DFT results

Compound	Space group	Case	Theory	Result	observed
RbCl (rubidium chloride)	#160	S_Cl defect (site 2 of 2), x_S = 12.5%	r²SCAN	net spin magnetic moment per cell 1 Bohr magnetons	-
(1 1 0)-oriented chalcopyrite silver gallium sulfide surface	-	thickness t = 8.0 Å	r²SCAN	calculated band gap Eg 2.15 eV	bulk AgGaS2 (I-42d): band gap 2.75 eV (298 K)
(1 0 0)-oriented Zr₂BN surface	#63	thickness t = 8.3 Å	r²SCAN+rVV10	surface energy per unit area 2.98 J/m^2	-
CoS2O6F2	P-3	sheet, 2 layers	SOGGA	ionization energy 5.83 eV	-